First-principles data

Ba3(O2)7 (C2/m) by r2SCAN+rVV10 => maximum magnetic moment on an individual atom 0.51 μB, saturation magnetization 0.37 T, unsigned degree of spin polarisation at EF 100 %, energy by which FM order is favored over the best competing order 6 meV per magnetic atom
tetragonal Cs1 Mg1 O4 Ta1 (I-4, tetragonal) by r²SCAN => mean atomic volume 22.1 Å³ per atom
Tm3B5O12 (Pmna) by HSE06 (remark: 4f levels left out) => theoretical E_gap 7.17 eV
Rb2LaPd5As2 (I4/mmm) by r²SCAN => mean atomic volume 23.8 Å³ per atom
WRe16OsAs42 (Cm) by r2SCAN+rVV10 => formation enthalpy -0.11 eV/atom
orthorhombic ordered OsGa0.5Al1.5 (Amm2, orthorhombic) by r²SCAN => total magnetic moment per atom 0.00 Bohr magnetons per atom
cubic C3 N1 Nb1 Ti3 (Pm-3m, cubic), single copper impurity atom by r²SCAN => enthalpy of dissolution per Cu atom 2.74 eV, enthalpy of dissolution per Cu atom at saturation 2.74 eV, ΔV per Cu atom 9.7 Å^3, heat of solution at saturation minus that from the element 0.00 eV
rhombohedral B6 Nb1 Ta2 (R-3m, rhombohedral) by r²SCAN => formation enthalpy -0.73 eV/atom